Calculated properties

| compound | symmetry | case | functional | remark | result | expt. |
|---|---|---|---|---|---|---|
| CoTiWO6 | P-31c | (10-12) surface, ending in 2 O over 2 O and TiW | r2SCAN+U | - | position of filled surface states above the valence band edge 0.23 eV; directionally averaged tensile surface stress 0.6 N/m | - |
| ordered BaSe0.8S0.2 | Immm | H_i center, in the growth environment that most promotes this defect | r2SCAN+rVV10 with HSE06 band edges | - | formation energy with the Fermi level at midgap 1.34 eV | - |
| Er1 Si1 | Cmcm | neutral V_Er center, Er-rich conditions | r²SCAN | - | unrelaxed formation energy E_f 3.58 eV | - |
| Sc1 Te3 Y1 | P2_1/m | (001) surface, top layer Te, then Y, from the bulk band edges | HSE06 | - | VBM depth below vacuum 6.71 eV | - |
| ordered Ga0.75Al0.25P | I-42m | interstitial Al diffusion, ion charge: 3, path: the easiest | r2SCAN on a learned potential's paths | - | activation energy for migration 1.23 eV | - |
| Mg2HgCdS4 | I-42m | N on S's site | DD-RSH-CAM | - | ε(3+/2+) − E_v 0.94 eV; E_c − ε(3+/2+) 2.33 eV; ε(2+/+) − E_v 1.02 eV; E_c − ε(2+/+) 2.25 eV; ε(+/-) − E_v 1.36 eV; E_c − ε(+/-) 1.91 eV | - |
| Ca2 O4 Ru1 | P2_1/c | dilute Si dopant | r²SCAN | it replaces Ru | solution energy E_sol at solute saturation 1.53 eV; volume change ΔV -11.5 Å³ per solute atom | - |
| wurtzite GaN | P63mc | Mg on Ga's site | DD-RSH-CAM | - | ε(0/-) − E_v 0.76 eV; E_c − ε(0/-) 2.87 eV | GaN (P63mc): defect level above the valence band = 0.22 eV (for Mg, acceptor), defect level below the conduction band = 0.355 eV (for Mg, trap from generic Mg-related defect, not the shallow acceptor) |
| Be1 Cu1 Ga1 Se3 | Cm | Li_Be center, in the growth environment that most promotes this defect | r2SCAN with HSE06 band edges | further charges may be stable | defect formation energy at the valence band maximum (q = -1) 0.66 eV | - |
| As1 Ge1 S1 | Pnna | F_S center, in the growth environment that most promotes this defect | r2SCAN+rVV10 with HSE06 band edges | further charges may be stable | formation energy with the Fermi level at midgap 1.37 eV | - |
| Co2 O5 P1 | I4_1/amd | - | r²SCAN | - | volume per atom 10.7 Å^3/atom | - |
| ordered MgSe0.5S0.5 | R-3m | (10-11) surface, top layer a half layer of Se, then Mg, from the bulk band edges | HSE06 | - | VBM depth below vacuum 6.18 eV | - |